Computed values

With RPBE//r2SCAN+rVV10, we obtain for a neutral Sb atom on As's site in clean InAs (110) facet (A = 1.57 nm² per surface cell) (remark: r2SCAN+rVV10 missed its lab check) an energy change on moving the atom from the sixth layer to the top layer of -0.33 eV, a segregation energy from the 6th to the 2nd atomic layer, negative if favorable of -0.05 eV, a ΔE_seg(L6→L3), negative for favourable segregation of -0.08 eV and a ΔE(6→4), negative when favorable of 0.00 eV.
Calculations on a S adatom on Rh(110) with transition-state theory on RPBE with PBEsol's prefactor (remark: the same calculation in r2SCAN+rVV10 missed its lab check on barriers) yield a site-to-site jump frequency per path along the easiest direction at 25 °C of 1.5e+06 s⁻¹, a site-to-site jump frequency per path along the easiest direction at 100 °C of 2.5e+07 s⁻¹, a site-to-site jump frequency per path along the easiest direction at 250 °C of 6e+08 s⁻¹ and a site-to-site jump frequency per path along the easiest direction at 400 °C of 3.5e+09 s⁻¹.
With LAK on r2SCAN geometries, we obtain for a Zn atom (bonded to 4 O; 3.46 Å from the defect) at an O vacancy (charge 0; the missing O was bonded to 1 In and 2 Ga; nearest metals In at 1.3 Å, Ga at 1.8 Å, Ga at 2.4 Å, In at 3.3 Å and Zn at 3.5 Å) in amorphous In-Ga-Zn oxide (In:Ga:Zn = 2:3:1) (remark: such values missed their lab check; a learned potential made the glass) a ⁶⁷Zn quadrupolar coupling constant C_Q of -19.9 MHz.
Calculations on the transition state for the gas-phase ligand-exchange reaction HfF₄ + SiCl₄ → HfClF₃ + SiCl₃F (singlet reaction channel) with ωB97X-D3(BJ) yield a d(Si–F) of the forming bond of 1.74 Å and a Mayer bond order of the forming Si-F bond of 0.78.
With LAK on r2SCAN geometries, we obtain for a Zn atom (neighbours O at 1.93, 1.99 and 2.06 Å; nearest metal Ga at 2.86 Å; 2.28 Å from the defect) with the most spin in its sphere at an O vacancy holding one H (charge 0; as H on metal; the missing O was bonded to 2 Ga and 1 Zn; nearest metals Ga at 1.7 Å, Ga at 1.9 Å, Zn at 2.3 Å, Zn at 3.0 Å and Zn at 3.3 Å) in amorphous Ga-Zn mixed oxide with a molar Ga-to-Zn ratio of 1:1 (remark: not checked against measurements; a learned potential made the glass; it may ionize in a larger cell; the isotropic part lacks core polarization; this form is never the stable one in HSE06) an isotropic ⁶⁷Zn hyperfine coupling constant of 354 MHz, a ⁶⁷Zn hyperfine principal value (smallest in magnitude) of 342 MHz, a principal ⁶⁷Zn hyperfine coupling constant of intermediate magnitude of 344 MHz and a zinc-67 principal hyperfine parameter A of largest magnitude of 375 MHz.
Calculations on an In atom (bonded to 5 O; 3.11 Å from the defect) at an O vacancy with one H 2.1 Å away (charge -1; as H on metal; the missing O was bonded to 3 In and 1 Zn; the metals nearest to the vacant site are In at 1.6 Å, In at 1.8 Å, Zn at 2.4 Å, In at 2.8 Å and In at 3.5 Å) in amorphous phase of In-Ga-Zn-O with 10:1:1 cation stoichiometry with r2SCAN (remark: not checked against measurements; a learned potential made the glass; it may ionize in a larger cell; metals trap two of the electrons, and in HSE06 such forms are almost never as stable as charge +1; without the cell's charged background, about 0.2 eV higher per unit of positive charge; with the core hole its sign may differ) yield an initial-state In 1s binding energy relative to the average for indium in the defect-free film of 0.24 eV and an initial-state In 1s core-level shift (CLS) from the same atom's binding energy in the pristine structure of 0.42 eV.
With one-shot HSE06 on r2SCAN+rVV10 orbitals and geometries, we obtain for a free-standing (101) film of 6 cation layers cut from tetragonal (P42/nmc) ZrO2 (indexed on a 3.6 × 3.6 × 5.2 Å cell, bare, doped with 1 Ba for Zr and 1 O vacancy per 45 Å² cell, dopants in the second cation layer) (remark: not checked against measurements) a solution energy per barium atom from rock-salt BaO, releasing monoclinic ZrO₂ of -0.004 eV per Ba.
With r2SCAN+rVV10, we obtain for an As_2O≡Ga• centre near the interface of Al₂O₃ on Ga-terminated GaAs(001) (0.5 Å into the GaAs from interface 2, the lower cation-terminated (001) face of GaAs against Al2O3, total charge 0, reaction: Ga• + HF → Ga-F + H) (remark: one path at one site in one model; not checked against measurements) a reaction energy ΔEr with non-interacting reactants and non-interacting products of 0.27 eV.
With B2GP-PLYP-D3(BJ)//ωB97X-D3(BJ), we obtain for the gas-phase dissociative electron attachment e⁻ + MnCp(CO)(PF3) → MnCp(CO) + PF3⁻ (remark: not checked against measurements; a ground state's spin is unsure; spin-contaminated) a thermodynamic energy threshold E_thr at 0 K of 1.92 eV.
Calculations on vacancy-mediated Na diffusion in Ni-Al compound Ni₂Al₃ (P3̄m1, no. 164) (Al-site substitutional–vacancy pair, vacancy also on the Al site) with RPBE on r2SCAN geometries (remark: not checked against measurements; an upper bound; activation energies built on it missed their lab check) yield an in-plane migration barrier, (001) plane of 1.97 eV, an upper bound on the barrier to 3D long-range migration, Em of 2.24 eV and a maximum saddle-point energy of the dopant-moving jumps, with the lowest dopant–vacancy pair as zero of 1.60 eV.
With RPBE//rev-vdW-DF2, we obtain for the reaction IrCl(CO)3* → Ir(CO)3* + Cl* on Si-terminated IrSi(011) (axes b < a < c) precovered with 3.8 N(CH3)2 per nm² (in-plane cell area 1.57 nm²) (remark: it may split as it lands; the reactant is unbound in this method, so this means little) an Ea from the adsorbed reactant of 0.09 eV.
With r2SCAN, we obtain for an In atom (neighbours O at 2.15, 2.16, 2.16, 2.19 and 2.21 Å; nearest metal In at 3.25 Å; 4.23 Å from the defect) at an O vacancy holding one H (charge 0; as H on metal; the missing O was bonded to 2 In and 2 Zn; nearest metals Zn at 2.0 Å, In at 2.1 Å, In at 2.1 Å, Zn at 3.2 Å and Zn at 3.5 Å) in amorphous phase of In-Ga-Zn-O with 5:1:3 cation stoichiometry (remark: not checked against measurements; a learned potential made the glass; it may ionize in a larger cell; this method's Ga and In couplings were 30 to 70% too small in two measured radicals; the isotropic part lacks core polarization; this form is never the stable one in HSE06) an isotropic ¹¹⁵In HFCC of 57.7 MHz, a ¹¹⁵In HFCC (smallest-magnitude principal component) of 57.4 MHz, a ¹¹⁵In hyperfine interaction along the principal axis of second-strongest coupling of 57.6 MHz and a principal value of A(¹¹⁵In) with the largest magnitude of 58.1 MHz.
With G0W0@ωB97X-D3(BJ)//ωB97X-D3(BJ), we obtain for gaseous MoCl3(NMe2) (name: trichloro(dimethylamido)molybdenum) (remark: not checked against measurements) an ionization energy of occupied level 13, counted from the highest, degenerate levels grouped of 13.4 eV, an ionization energy of occupied level 14, counted from the highest, degenerate levels grouped of 13.6 eV, an ionization energy of occupied level 15, counted from the highest, degenerate levels grouped of 14.4 eV, an ionization energy of occupied level 16, counted from the highest, degenerate levels grouped of 15.0 eV, an ionization energy of occupied level 17, counted from the highest, degenerate levels grouped of 16.5 eV and an ionization energy of occupied level 18, counted from the highest, degenerate levels grouped of 16.7 eV.
Calculations on the homogeneous gas-phase protolytic reaction between ZrClI₃ and HI producing ZrI₄ and HCl with transition-state theory with Eckart tunneling on PBE0-D3(BJ)//ωB97X-D3(BJ) (remark: the same calculation in ωB97M-V missed its lab check on rates) yield a log10(k∞/cm³ molecule⁻¹ s⁻¹) at 100 °C of -16.9, a log10(k∞/cm³ molecule⁻¹ s⁻¹) at 200 °C of -16.2, a log10(k∞/cm³ molecule⁻¹ s⁻¹) at 300 °C of -15.7 and a log10(k∞/cm³ molecule⁻¹ s⁻¹) at 400 °C of -15.3.
Calculations on the pre-reactive complex in the gas-phase reaction of Al(C₂H₅)₃ with CH₃C(O)OH forming Al(CH₃C(O)O)(C₂H₅)₂ and C₂H₆ (total electron spin 0) with PBE0-D3(BJ)//ωB97X-D3(BJ) (remark: not checked against measurements) yield an enthalpy at 298 K with respect to the infinitely separated reactants of -92.5 kJ mol⁻¹.
Calculations on the band of the antisymmetric Ga-C stretch of CH3 bonded to Ga (one mode per cell) at the reacting site after the step O-SiMe3* + GaMe3 → O-GaMe2* + SiMe4 (earlier: SiMe3(NMe2) binds at O-H and loses NMe2 as HNMe2) on alpha-cristobalite SiO₂ (101) surface carrying 4.9 × 10¹⁴ single silanols/cm² (in-plane cell area of 1.6 nm²) with r2SCAN+rVV10 (remark: not checked against measurements; the product may have lower forms) yield an IR intensity per cell with the field normal to the surface of 1.1 km/mol.
Calculations on substitutional Mg on an Ga site with added H near the amorphous HfO₂/amorphous InGaZnO₄ interface (3.1 Å deep in a-InGaZnO₄, measured from interface 1) with r2SCAN (remark: one site in one model; its depth differs with its charge; not checked against measurements) yield a binding energy versus interstitial H 5.8 Å into amorphous InGaZnO₄, positive if bound, p-type limit with EF at the a-InGaZnO₄ VBM of 0.08 eV.
With r2SCAN, we obtain for a Zn atom (bonded to 4 O; 2.60 Å from the defect) at interstitial H (charge -1; as a hydroxyl; nearest metals Zn at 2.5 Å, In at 2.5 Å, Zn at 2.5 Å, In at 2.6 Å and Zn at 2.6 Å) in a-InGaZnO₄ (cooling rate 3 K/ps) (remark: not checked against measurements; a learned potential made the glass; it may ionize in a larger cell; metals trap two of the electrons, and in HSE06 such forms are almost never as stable as charge +1; includes a lasting rearrangement of the glass; without the cell's charged background, about 0.2 eV higher per unit of positive charge; with the core hole its sign may differ) an initial-state Zn 1s binding energy relative to the average for zinc in the defect-free film of -0.06 eV and an initial-state Zn 1s core-level shift (CLS) from the same atom's binding energy in the pristine structure of -0.26 eV.
With PBEsol + non-self-consistent spin-orbit coupling on rescaled r2SCAN geometries, we obtain for a freestanding 3.11 nm (111) film of iridium (Fm3̄m, no. 225) (14 atomic layers thick, top surface covered by an ordered fluorine overlayer at 7.8 atoms nm⁻², T = 300 K, current ∥ [12̄1]) (remark: not checked against measurements) a ballistic-limit G/W (chemical potential shift Δμ = -0.2 eV) of 57.0 G₀/nm, a ballistic-limit G/W (chemical potential shift Δμ = -0.1 eV) of 57.9 G₀/nm, a ballistic-limit G/W (chemical potential shift Δμ = +0.1 eV) of 56.8 G₀/nm and a ballistic-limit G/W (chemical potential shift Δμ = +0.2 eV) of 56.0 G₀/nm.
With DD-PBE0 on HSE06 geometries, we obtain for a Be_Ga center in wurtzite gallium(III) nitride (P6₃mc, no. 186) (charge 0, spin 1/2, about C3v symmetry, nucleus: Be with 3 N at 1.71 Å, part of the defect, 2.65 Å from the atom with the most spin) an isotropic hyperfine coupling constant for ⁹Be of 1.14 MHz, a ⁹Be dipolar HFC constant A_dip (A∥ = A_iso + 2A_dip) of -0.53 MHz, a ⁹Be quadrupole coupling constant of 2.07 MHz and a site spin magnetisation (Voronoi-cell integration) of 0.006 electrons.
With r2SCAN, we obtain for V_Si–Fᵢ in 4H-carborundum (most stable configuration of each charge state) (remark: not checked against measurements) a relaxation volume (charge state -2, electron reservoir at the VBM) of 8.8 Å³, a defect relaxation volume in charge state -2 at EF = E_CBM of 8.0 Å³, a change in formation energy per unit tensile biaxial strain in the (001) plane for charge state -2 with the Fermi level at the valence band maximum of -141 meV/%, a minimum ∂E_form/∂ε over orientations, uniaxial tension along [100] with lateral relaxation, charge state -2, Fermi level at Ev of -74 meV/% and an upper limit over orientations of the formation energy vs. tensile strain slope, uniaxial stress along [100], charge -2, Fermi energy at the valence band edge of -48 meV/%.
Calculations on rock-salt AlN with 18.8% of the cations replaced by Be and 6.25% of the N atoms removed for charge neutrality (unstressed, disorder represented by a single Al₃₉Be₉N₄₅ quasirandom cell) with r2SCAN (remark: the same calculation in HSE06 missed its lab check) yield a calculated E_gap (counting any defect levels) of 2.76 eV.
Calculations on Si-N bond breaking in silicon nitride (modeled by the cluster Si(NH₂)(OH)₂-NHSiH₃) by an aqueous etchant of HF plus HCl (associative route in 1 M pre-associated etchant with 3 extra explicit solvent waters) with PBE0-D3(BJ)/SMD//B3LYP-D4 (remark: this method missed its lab check) yield a ΔG of the reactant complex vs. separated reactants (25 °C) of -34.7 kJ mol⁻¹, a ΔG‡(TS1) vs. separated reactants (Si–F formation + H transfer, 25 °C) of -13.6 kJ mol⁻¹, a free energy of intermediate 1 (adduct) at 25 °C with respect to the separated reactants of -45.6 kJ mol⁻¹, a relative Gibbs energy of the adduct INT2 (25 °C, separated reactants as zero) of -76.4 kJ mol⁻¹ and a ΔG of the product complex vs. separated reactants (25 °C) of -102.5 kJ mol⁻¹.
With G0W0@ωB97X-D3(BJ)//ωB97X-D3(BJ), we obtain for gaseous AlCl2(StBu) (name: (tert-butanethiolato)dichloroaluminium) an ionization energy of occupied level 1, counted from the highest, degenerate levels grouped of 9.7 eV.